Computed values

Q: What does DD-r²SCANH with spin-orbit coupling give for Pb2GaTaO6 in Fm-3m, No. 225?
A: The difference between the lowest direct and fundamental band gaps (E_dir − E_g) in DD-r2SCANH is 0.00 eV.

Task: estimate the DD-r²SCANH with spin-orbit coupling result for Sr(OH)F in Cm, No. 8.
Answer: difference between the lowest direct and fundamental band gaps (E_dir − E_g) in DD-r2SCANH 0.00 eV

Q: What does DD-r²SCANH give for LiScSiO4 in Cmcm, No. 63?
A: The difference between the lowest direct and fundamental band gaps (E_dir − E_g) in DD-r2SCANH is 0.17 eV.

Task: estimate the DD-r²SCANH with spin-orbit coupling result for CsIrS2 in P6_3/mmc, No. 194.
Answer: difference between the lowest direct and fundamental band gaps (E_dir − E_g) in DD-r2SCANH 0.11 eV

Task: estimate the DD-r²SCANH with spin-orbit coupling result for RbAu3Se2 in P-3m1, No. 164.
Answer: difference between the lowest direct and fundamental band gaps (E_dir − E_g) in DD-r2SCANH 0.45 eV

Task: estimate the DD-r²SCANH with spin-orbit coupling result for Si3O4BrCl3 in C2, No. 5.
Answer: difference between the lowest direct and fundamental band gaps (E_dir − E_g) in DD-r2SCANH 0.03 eV

Q: What does DD-r²SCANH give for Be2AlSi2O7F in P312, No. 149?
A: The difference between the lowest direct and fundamental band gaps (E_dir − E_g) in DD-r2SCANH is 0.06 eV.

Q: What does DD-r²SCANH with spin-orbit coupling give for Rb2Sr(O2)2He in I-42d, No. 122?
A: The difference between the lowest direct and fundamental band gaps (E_dir − E_g) in DD-r2SCANH is 0.11 eV.

Task: estimate the DD-r²SCANH with spin-orbit coupling result for TlBa2TaO6 in Fm-3m.
Answer: difference between the lowest direct and fundamental band gaps (E_dir − E_g) in DD-r2SCANH 0.39 eV

Task: estimate the DD-r²SCANH with spin-orbit coupling result for CsLi2F3 in Cmc2_1, No. 36.
Answer: difference between the lowest direct and fundamental band gaps (E_dir − E_g) in DD-r2SCANH 0.00 eV

Task: estimate the DD-r²SCANH with spin-orbit coupling result for Li3NbO4 in Pmn2_1, No. 31.
Answer: difference between the lowest direct and fundamental band gaps (E_dir − E_g) in DD-r2SCANH 0.19 eV

Task: estimate the DD-r²SCANH result for Mg3Sc2Si3O12 in I-42d, No. 122.
Answer: difference between the lowest direct and fundamental band gaps (E_dir − E_g) in DD-r2SCANH 0.02 eV

Q: What does DD-r²SCANH with spin-orbit coupling give for In3GaBr4 in Pmm2, No. 25?
A: The difference between the lowest direct and fundamental band gaps (E_dir − E_g) in DD-r2SCANH is 0.50 eV.

Q: What does DD-r²SCANH with spin-orbit coupling give for TlAl2TeBr5 in P-1, No. 2?
A: The difference between the lowest direct and fundamental band gaps (E_dir − E_g) in DD-r2SCANH is 0.03 eV.

Task: estimate the DD-r²SCANH with spin-orbit coupling result for LaSbOSe2 in P2/c.
Answer: difference between the lowest direct and fundamental band gaps (E_dir − E_g) in DD-r2SCANH 0.00 eV

Task: estimate the DD-r²SCANH with spin-orbit coupling result for HgBrCl in P2_12_12_1, No. 19.
Answer: difference between the lowest direct and fundamental band gaps (E_dir − E_g) in DD-r2SCANH 0.03 eV

Task: estimate the DD-r²SCANH with spin-orbit coupling result for Rb2LiVO4 in Cmc21.
Answer: difference between the lowest direct and fundamental band gaps (E_dir − E_g) in DD-r2SCANH 0.06 eV

Q: What does DD-r²SCANH with spin-orbit coupling give for K2HgSnTe4 in I-42m, No. 121?
A: The difference between the lowest direct and fundamental band gaps (E_dir − E_g) in DD-r2SCANH is 0.36 eV.

Task: estimate the DD-r²SCANH with spin-orbit coupling result for Cs2SrBr2Cl2 in I4/mmm.
Answer: difference between the lowest direct and fundamental band gaps (E_dir − E_g) in DD-r2SCANH 0.00 eV

Task: estimate the DD-r²SCANH with spin-orbit coupling result for Li2YScO4 in P2/c, No. 13.
Answer: difference between the lowest direct and fundamental band gaps (E_dir − E_g) in DD-r2SCANH 0.00 eV

Q: What does DD-r²SCANH with spin-orbit coupling give for Tl2AgSbSe4 in I-42m?
A: The difference between the lowest direct and fundamental band gaps (E_dir − E_g) in DD-r2SCANH is 0.04 eV.

Task: estimate the DD-r²SCANH with spin-orbit coupling result for Pb3Bi2Si3O12 in P6_3/m, No. 176.
Answer: difference between the lowest direct and fundamental band gaps (E_dir − E_g) in DD-r2SCANH 0.19 eV

Task: estimate the DD-r²SCANH with spin-orbit coupling result for Na2LiAuO2 in Fmmm, No. 69.
Answer: difference between the lowest direct and fundamental band gaps (E_dir − E_g) in DD-r2SCANH 0.22 eV

Q: What does DD-r²SCANH with spin-orbit coupling give for PbCu2O2 in C2/c, No. 15?
A: The difference between the lowest direct and fundamental band gaps (E_dir − E_g) in DD-r2SCANH is 0.13 eV.